Simulation summary

| Formula | Case | Functional | Computed electronic gap of the thin slab model with its surface states prior to the reaction step [eV] | Vacuum-referenced highest occupied level of the unreacted slab [eV] | Lowest unoccupied orbital energy of the unreacted slab on the vacuum scale [eV] | Computed thin-slab band gap including surface states at the transition state [eV] | Computed electronic gap of the thin slab model with its surface states following the reaction and release of any volatile product [eV] | Highest occupied orbital energy E_HOMO of the reacted slab (vacuum level at zero, any gaseous product desorbed) [eV] |
|---|---|---|---|---|---|---|---|---|
| α-cristobalite SiO2(101) with a single-silanol density of 4.9 nm⁻² | reaction O-AlMe2* + iPrOH → O-AlMe(OiPr)* + CH4 (co-reactant's ligand exchange; following O-H* + AlMe3 → O-AlMe2* + CH4; the grafted Al is bonded to one O and one OH of the surface), computational cell spanning 1.63 nm^2 | HSE06-D3(BJ)//r2SCAN+rVV10 | 5.93 | -7.30 | -1.37 | 6.53 | 7.22 | -8.26 |